N12 predicts that GaZn$_{2}$Ca$_{3}$(110) surface (No. 123) (5.1 Å film) (remark: doubtful) has a mean density of states in a window of roughly ±0.2 eV centred on E$_{F}$ of 0.761 states/eV per atom. HSE06 hybrid DFT gives L21 AlNi$_{2}$Ta(110) surface (8.4 Å film) a WF of 4.5 eV. BEEF-vdW gives a neutral vacant germanium site (Vac$_\text{Ge}$) in Ru$_{2}$ScGe$_{2}$ (No. 139) (25-atom cell, from the pure elements) (remark: doubtful: it includes the strain energy of another functional's geometry) an energy of formation of 1.1 eV. r2SCAN+SOC gives W$_{2}$Sc$_{2}$C$_{3}$ (No. 12) (remark: doubtful: it includes the strain energy of another functional's geometry) a ΔH$_{f}$ of -0.6 eV atom⁻¹. MEAM (force field) gives Pt$_{4}$Co$_{5}$ (No. 139) (remark: without LO-TO splitting) a highest phonon wavenumber at q = 0 (without LO–TO splitting) of 221 cm⁻¹. r2SCAN meta-GGA gives a neutral vacant oxygen site (Vac$_\text{O}$) (3-fold site) in Fe$_{2}$CuAgO$_{4}$ (No. 187) (32-atom cell) (remark: doubtful: the result may have an error that comes from the set-up or the analysis) a mean radial displacement of the defect's first coordination shell (positive outward) of 0.013 Å. HSE06 hybrid DFT gives Pd$_{2}$Ni$_{6}$PtFeMn$_{2}$ (No. 1) a mean density of states in a window of roughly ±0.4 eV centred on E$_{F}$ of 0.243 states/eV per atom, an electron spin polarization in an energy window around E$_{F}$ of -9.99 % and a maximum atom-resolved spin moment of 4.103 μB. DFT (PBEsol) gives zirconium on the niobium site (Zr$_\text{Nb}$) (next to 12 Nb, 1 Pd and 1 W) in PdWNb$_{6}$ (No. 139) (1 in 24) a mean density of states in a window of roughly ±0.4 eV centred on E$_{F}$ of 0.844 states/eV per atom. r2SCAN meta-GGA predicts that Co$_{3}$U$_{2}$Si (No. 194) (remark: doubtful) has an atomic volume of 14 Å^3/atom. DFT (PBEsol) gives a neutral vacant hafnium site (Vac$_\text{Hf}$) in a sheet of TiZrHf$_{2}$Te$_{8}$ (36-atom cell, from the pure elements) an energy of formation of 4.4 eV. HISS+SOC predicts that BiSr$_{4}$Te$_{2}$Br(100) surface (No. 139) (16.4 Å film) has a calculated E$_{g}$ of 1.4 eV. r2SCAN meta-GGA predicts that MnBaN$_{3}$(100) surface (No. 63) (8.3 Å film) has a mean density of states in a window of roughly ±0.2 eV centred on E$_{F}$ of 0.414 states/eV per atom.